Simulation summary

We ran r2SCAN+rVV10 on silver telluride (Ag10Te) (space group I4/mmm, no. 139) and found that its shear modulus is 25 GPa and its Young's modulus is 69 GPa. We ran r²SCAN on manganese zinc carbide (Mn4ZnC2) (space group Pnma, no. 62) and found that its shear modulus is 91 GPa and its Young's modulus is 233 GPa. We ran r²SCAN on gadolinium hafnium oxide (Gd2HfO5) (space group Pnma, no. 62) and found that its shear modulus is 64 GPa and its Young's modulus is 164 GPa. We ran r²SCAN on GaV2O4 spinel (space group Fd-3m, no. 227) (face: (1 0 0)) and found that its surface energy of the lowest termination of (100) is 1.17 J/m². We ran r2SCAN+rVV10 on NaSbO2(OH)2 (space group C2/c, no. 15) and found that its energy of formation is -1.5 eV per atom. When barium beryllium telluride (BaBeTe2) (space group I-42d, no. 122) is calculated with HSE, the calculated least direct gap is 1.71 eV. When RuGaAl (space group P4/nmm) is calculated with r²SCAN, the bulk modulus is 183 GPa. When the (310) surface of RbBa7Sc4Nb4O24 (space group P-43m, no. 215) is calculated with r²SCAN, the surface energy is 1.2 J/m². We ran r2SCAN+rVV10 on the (102) surface of lead lanthanum sulfide (PbLaS) (space group P4/nmm, no. 129) (remark: perhaps lowered by a distortion) and found that its surface energy is 0.7 J/m². We ran r²SCAN on thallium mercury niobium oxide (Tl3Hg2Nb3O14) (space group R-3m, no. 166) and found that its net moment is 0.0 μB per atom. When Ti3CuC2 (space group P63/mmc) is calculated with r²SCAN, the density is 5.32 g/cm³, the energy above competing phases is 94 meV/atom, the cohesive energy is 6.19 eV/atom and the states at Fermi level is 0.62 per eV per atom. When anti-K2NiF4-type Ca4As2O (face: (0 0 1)) is calculated with r²SCAN, the mean surface energy of the equilibrium shape is 0.76 J/m², the share of the equilibrium shape on its main form of face is 39 %, the flatness of the equilibrium shape is 1.14, the elongation of the equilibrium shape is 1, the sphericity of the equilibrium shape is 0.89 and the formation energy of a 5 nm particle is -1.810 eV per atom. We ran the study of adsorption in HSE06+D4 (starting from r2SCAN's structures) on the (110) surface of Ni2BeAl (space group Fm-3m) and found that its adsorption energy of COOH by HSE06+D4 is -1.82 eV, its adsorption energy of HCOO by HSE06+D4 is -2.20 eV and its adsorption energy of COOH less that of HCOO by HSE06+D4 is 0.38 eV. When WPN (space group P3m1, no. 156) is calculated with HSE, the calculated least direct gap is 1.30 eV, the calculated band gap with spin-orbit coupling is 0.73 eV, the density is 10.44 g/cm³ and the energy above competing phases is 6 meV/atom. When the (010) surface of cadmium palladium telluride (Cd15PdTe15) (space group Pc, no. 7) is calculated with r²SCAN, the ionization potential is 5.1 eV. We ran r2SCAN+rVV10 on Lu5Bi3S12 (space group P21/m) and found that its density is 6.28 g/cm³, its energy above competing phases is 87 meV/atom and its cohesive energy is 4.92 eV/atom.